DFT results

[r2SCAN] barium palladium antimonide (Ba5Pd2Sb) (I4/mcm, tetragonal): modulus of rigidity (G) = 10.2 GPa, Young's modulus = 27.0 GPa, Poisson's ratio = 0.32, mass per unit volume = 5.68 g cm⁻³, bulk modulus of elasticity = 25.0 GPa, universal elastic anisotropy (A_U) = 0.06